Ba2FeSe in No. 11; PBEsol+DMFT; calculated band gap E_g: 0.00 eV
Ca2WO5(001) in No. 5, film thickness 21.5 Å; HSE06; calculated band gap E_g: 5.05 eV
CaYRhGa(010) in No. 38, film thickness 6.0 Å; HSE12s; calculated band gap E_g: 0.00 eV
KZnScCl6 in No. 5; HSE06; calculated band gap E_g: 5.31 eV
Ca4CdAg3 in Im-3m; HISS; calculated band gap E_g: 0.00 eV
WCo5Pt6 in Cmmm, (010) surface, 17.0 Å film; HSE06; calculated band gap E_g: 0.00 eV
Ti2Ni3 in No. 63; HSE06; calculated band gap E_g: 0.00 eV
SrCa2Ir in Cmcm, (001) surface, 9.2 Å film; r2SCAN; calculated band gap E_g: 0.00 eV
Ba2GaSn6 in No. 225; HSEsol; calculated band gap E_g: 0.00 eV
Hf3RhCu2, slab cut parallel to the (110) plane, approx. thickness: 9 Å, orientation: {110} (parent cubic basis), substitution: Au for outermost Cu; rev-vdW-DF2; calculated band gap E_g: 0.00 eV
SrLaCo2O5 in P4/mmm; HSE03; calculated band gap E_g: 0.00 eV
SrCa5Ir2O12 in No. 1; sX-LDA (remark: doubtful: the cells may be in different spin or electronic states, so their differences needn't come from the stated change); calculated band gap E_g: 1.71 eV